Calculated properties

Calculations on the initial uptake of tricarbonyl(trimethylenemethane)ruthenium after the inhibitor 1,2,4-triazole (100 Pa; a full layer wherever it stays) on bare TiN(100) vs. amorphous SiO2 (4.1 OH nm⁻²) (under 10 Pa of precursor) with transition-state theory on optB88-vdW//r2SCAN+rVV10 (no better than guessing on published processes) (remark: r2SCAN+rVV10 missed its lab check on sticking probabilities; first steps on ideal surfaces, not a film's selectivity; one patch of a glass that a learned potential made; the limits are for a further step that takes 1 s or no time; the reference surface relaxed to a lower form; the slab has a lower form; this approach missed its lab check on selectivity; uptake on TiN(100) may be too low) yield a lower bound on log10 of the TiN(100):SiO2 uptake-rate ratio at 250 °C of -5.8 and a log10(r_TiN(100)/r_SiO2) upper bound (250 °C) of -3.6.